Calculated properties

compound & case & method & remark & O 1s binding energy shift in the initial-state approximation, relative to the O mean in the pristine film [eV] & O 1s binding energy shift in the initial-state approximation, relative to the same atom without the defect [eV] \\
\hline
amorphous InGaZnO₄ with a low mass density of 4.75 g cm⁻³ & O atom (bonded to 1 In and 3 Ga; 3.41 Å from the defect) at an O vacancy holding one H (charge -1; as H on metal; the missing O was bonded to 1 In, 1 Ga and 2 Zn; nearest metals Zn at 1.7 Å, Ga at 2.0 Å, Zn at 2.3 Å, In at 2.5 Å and Zn at 3.2 Å) & r²SCAN & not checked against measurements; a learned potential made the glass; it may ionize in a larger cell; metals trap two of the electrons, and in HSE06 such forms are almost never as stable as charge +1; without the cell's charged background, about 0.2 eV higher per unit of positive charge; with the core hole its sign may differ & 0.53 & -0.25 \\